compound & symmetry & system & functional & remark & lowest plasmon resonance energy (max-conductivity or avg. polarization) [eV] \\
\hline
hexagonal Sc$_{4}$AlN$_{3}$ & P6$_{3}$/mmc, No. 194 & wavelength: 450, thickness: 10 & r2SCAN, for the best-conducting or the mean polarisation & above a zero of ε1 at 2.12 eV that is too damped to count & 13.38 \\